Computed values

At the PBEsol level, BeCd₂HgS₄ (Pmm2, orthorhombic) shows a lowest optical phonon at the zone centre (negative if imaginary) of 30.78 cm⁻¹. At the MACE-MPA-0 (machine-learned potential) level, MgCuO₂ (P3m1, trigonal) shows a lowest optical phonon at the zone centre (negative if imaginary) of 55.08 cm⁻¹. According to PET-OMat-S (machine-learned potential), cobalt triantimonide (CoSb₃) (Im3̄, cubic) has a lowest optical phonon at the zone centre (negative if imaginary) of 77.46 cm⁻¹. According to r2SCAN, BaSrHf₂O₆ (Imm2, orthorhombic) (at 10 GPa) has a lowest optical phonon at the zone centre (negative if imaginary) of 15.68 cm⁻¹, a mean electronic relative permittivity of 4.243 and a long-wavelength refractive index (mean over directions) of 2.060. According to bond-order (force field), Cd₂SeTe (P3m1, trigonal) (-1.5% biaxial strain in the (0001) plane) has a lowest optical phonon at the zone centre (negative if imaginary) of 55.12 cm⁻¹. According to GFN1-xTB (tight binding), GaAlAs₂ (P3m1, trigonal) (-2.4% biaxial strain in the (0001) plane) has a lowest optical phonon at the zone centre (negative if imaginary) of 39.49 cm⁻¹. At the PET-OMAD-S (machine-learned potential) level, BaSrHf2S6 (P-6m2) shows a lowest optical phonon at the zone centre (negative if imaginary) of -99.36 cm⁻¹. According to r²SCAN+rVV10, InGaS₂ (P6̄m2, hexagonal) (+1.5% biaxial strain in the (0001) plane) has a lowest optical phonon at the zone centre (negative if imaginary) of 23.63 cm⁻¹. At the MACE-MPA-0 (machine-learned potential) level, Au₉Ag₂NiIn₃ (P3m1, trigonal) shows a lowest optical phonon at the zone centre (negative if imaginary) of 15.48 cm⁻¹. According to MACE-MPA-0 (machine-learned potential), Pt₂NiGe₂ (Amm2, orthorhombic) has a lowest optical phonon at the zone centre (negative if imaginary) of 48.76 cm⁻¹. According to rev-vdW-DF2, Cd2Pd (I4/mmm) has a lowest optical phonon at the zone centre (negative if imaginary) of 100.3 cm⁻¹. At the PBEsol level, ScGaAl₂N₄ (Pm, monoclinic) (+1.5% biaxial strain in the (010) plane) shows a lowest optical phonon at the zone centre (negative if imaginary) of 141.8 cm⁻¹, a mean electronic relative permittivity of 5.622 and a long-wavelength refractive index (mean over directions) of 2.371. At the MACE-MPA-0 (machine-learned potential) level, CrTa3N4 (R-3m) shows a lowest optical phonon at the zone centre (negative if imaginary) of -49.70 cm⁻¹. At the PBE level, MgCdSTe (R3m, rhombohedral) (+0.5% biaxial strain in the (11-20) plane) shows a lowest optical phonon at the zone centre (negative if imaginary) of 53.31 cm⁻¹. According to PET-MAD-S 1.6 (machine-learned potential), Zn₃CdF₈ (Pm3̄m, cubic) has a lowest optical phonon at the zone centre (negative if imaginary) of -204.3 cm⁻¹. According to PBE, 2H-copper indium oxide (+0.8% biaxial strain in the (11-20) plane) has a lowest optical phonon at the zone centre (negative if imaginary) of 37.59 cm⁻¹. At the Stillinger-Weber (force field) level, Hg6STe5 (Cm) shows a lowest optical phonon at the zone centre (negative if imaginary) of 36.58 cm⁻¹. At the PBEsol level, WRe (Cmmm, orthorhombic) (+2% biaxial strain in the (100) plane) (remark: doubtful: differences from other cells or methods may come from unequal k-meshes, smearings or other settings) shows a lowest optical phonon at the zone centre (negative if imaginary) of 80.58 cm⁻¹. According to MACE-MPA-0+D3(BJ) (machine-learned potential), TiPtS₄ (P2/m, monoclinic) has a lowest optical phonon at the zone centre (negative if imaginary) of -65.75 cm⁻¹. At the PET-OMat-S (machine-learned potential) level, VSiC₂ (P6₃mc, hexagonal) shows a lowest optical phonon at the zone centre (negative if imaginary) of 103.5 cm⁻¹. At the r2SCAN level, SnSi₃ (P4̄m2, tetragonal) shows a lowest optical phonon at the zone centre (negative if imaginary) of 109.8 cm⁻¹. At the MACE-MPA-0+D3(BJ) (machine-learned potential) level, ZnInAlO₄ (Imma, orthorhombic) shows a lowest optical phonon at the zone centre (negative if imaginary) of 97.54 cm⁻¹. At the MACE-MPA-0 (machine-learned potential) level, ZrWSi₄ (F222, orthorhombic) shows a lowest optical phonon at the zone centre (negative if imaginary) of 117.3 cm⁻¹. At the PBE level, aluminium antimonide (AlSb) (-3.6% biaxial strain in the (001) plane) shows a lowest optical phonon at the zone centre (negative if imaginary) of 314.8 cm⁻¹.